According to r2SCAN, MgPdP in P21/m has a mean imaginary part of the interband dielectric function from 800 to 2500 nm of 24.